Computed values

We ran r²SCAN, at 300 K with vibrations on Li2NbO2F (space group No. 194) and found that its r2SCAN volume at 300 K including vibrational effects is 9.27 Å^3/atom.
We ran r²SCAN, at 300 K with vibrations on rock-salt BaO (space group Fm-3m) and found that its r2SCAN volume at 300 K including vibrational effects is 21.62 Å^3/atom.
When LiCaYF6 (space group P3) is calculated with r²SCAN, at 300 K with vibrations, the r2SCAN volume at 300 K including vibrational effects is 11.72 Å^3/atom.
We ran r²SCAN, at 300 K with vibrations on Ca4U2O9 (space group No. 9) and found that its r2SCAN volume at 300 K including vibrational effects is 14.96 Å^3/atom.
We ran r²SCAN, at 300 K with vibrations on TbRhBi (space group P63mc) and found that its r2SCAN volume at 300 K including vibrational effects is 23.22 Å^3/atom.
We ran r²SCAN+rVV10, at 300 K with vibrations on Ba(OH)2·H2O (space group Pm) and found that its r2SCAN volume at 300 K including vibrational effects is 10.56 Å^3/atom.